Calculated properties

Task: estimate the r2SCAN+rVV10 result for rhombohedral Sb3AsTe6(10-17) [R3m].
Answer: surface formation energy 0.37 J m-2

Task: estimate the r2SCAN, without spin-orbit coupling, over all directions result for orthorhombic InAl2N3 [Cmc2_1].
Answer: effective mass of electrons 0.28 m₀

Task: estimate the r²SCAN result for rhombohedral In2BiTe(10-14) [R-3m].
Answer: work function Φ 4.32 eV

Task: estimate the r²SCAN result for cubic Pd7Te [Fm-3m].
Answer: net magnetic moment μ 0.00 Bohr magnetons per atom

Q: What does r²SCAN give for Mg8Hg3OsS12 [P1]?
A: The modulus of rigidity is 18 GPa and the elastic modulus (E) is 50 GPa.

Q: What does r2SCAN+rVV10 give for tetragonal Sr2ZnAsN [P4/mmm]?
A: The heat of formation is -0.87 eV/atom.

Task: estimate the r²SCAN result for a neutral oxygen-site vacancy (VO) in monoclinic Ca2RhIrO6 [P2_1/c] (at the O-rich extreme).
Answer: energy of formation 3.48 eV

Task: estimate the derived from HSE06, and from the study of a defect (r2SCAN, against HSE06's band edges) result for lithium substituting for magnesium (LiMg) in tetragonal Mg2SnGeP4 [I-4].
Answer: distance from the dopant's acceptor transition level to the nearer of the VBM and CBM 0.09 eV

Task: estimate the HSE06 result for monoclinic Ba3SrMg2Si4O14 [Cm].
Answer: theoretical band gap 6.35 eV

Task: estimate the r²SCAN result for trigonal VMoC [P3m1] (non-spin-polarized).
Answer: crystallographic density D_x 7.58 g/cm^3, energy of cohesion 6.33 eV/atom and total density of states (TDOS) at E_F 0.518 per eV per atom

Q: What does HSE06 give for orthorhombic CuCrZrS4 [Imma]?
A: The theoretical band gap is 0.88 eV.

Q: What does r²SCAN give for hexagonal tantalum diboride(10-11) (remark: on (10−11), next to B and Ta)?
A: The activation barrier E_a for H2(ads) dissociation calculated with the r2SCAN functional is 0.41 eV, the energy barrier for dissociating gaseous H2 on the surface (r²SCAN) is 0.061 eV, the r2SCAN dissociative adsorption energy of H2 (adjacent fragments) is -0.21 eV and the H2 dissociation TS energy (r2SCAN) is 0.06 eV.

Task: estimate the r²SCAN result for a neutral aluminum-site vacancy (VAl) in hexagonal AlHf4N3 [P6_3/mmc] (at the Al-rich extreme).
Answer: energy of formation 3.02 eV

Task: estimate the r²SCAN result for orthorhombic KTlSbF5 [Cmcm].
Answer: crystal elongation from the Wulff construction 1.02, percentage of total facet area from the dominant form in the equilibrium morphology 65 % and ΔE_f (5 nm particle) -2.523 eV/atom

Q: What does r²SCAN give for a nickel interstitial defect (Ni_i) in cubic Sr4Bi6O19 [I23] (remark: with one Bi atom pushed out of its site, with the framework broken)?
A: The binding energy of an extra nickel atom to the host lattice is 1.49 eV.

Q: What does r²SCAN give for orthorhombic Y2Ge5(114) [Pmmn]?
A: The work function Φ is 3.72 eV.